## amorphous form of InGaZnO₄, O atom (neighbours Ga at 1.85 Å (which has 4 O), Zn at 1.87 Å (3 O), In at 2.27 Å (6 O), In at 2.39 Å (6 O); 3.02 Å from the defect) at an O vacancy (charge 0; the missing O was bonded to 2 Ga and 1 Zn; nearest metals Ga at 1.6 Å, Ga at 1.6 Å, Zn at 2.0 Å, Zn at 3.8 Å and In at 3.8 Å), broadening of 1 eV, energy axis shifted so the ZnO peak matches experiment
LAK with a full core hole on r2SCAN geometries results
remark: such values missed their lab check; a learned potential made the glass
onset of the O K-edge absorption (where the cross-section reaches 0.25 Mb): 531.86 eV
centroid of the O K-edge absorption (over 528 to 548 eV): 538.64 eV
peak energy of the O K-edge absorption (1st of 3 peaks): 535.7 eV
peak energy of the O K-edge absorption (2nd of 3 peaks): 538.2 eV
peak energy of the O K-edge absorption (3rd of 3 peaks): 546.8 eV